Mn substituting for Fe (site 1 of 4) in Fe7Ni6Pt [P4/mmm, #123] (14.3% Mn) was studied in PBEsol, where its DOS within ~0.4 eV of E_F equals 0.911 states/eV per atom, its spin polarisation of the electronic states near the Fermi level equals -17.12 %, its total spin magnetic moment of the cell equals 21.22 μ_B and its maximum local spin moment equals 2.650 μ_B.